DFT results

Task: estimate the r2SCAN result for monoclinic SrGeCl4 (No. 4).
Answer: hole self-trapping energy 0.92 eV and energy of the self-trapped hole level above the valence band maximum 2.25 eV

Q: What does r2SCAN give for CsHg (R-3m)?
A: The average volume per atom is 59.2 Å3/atom.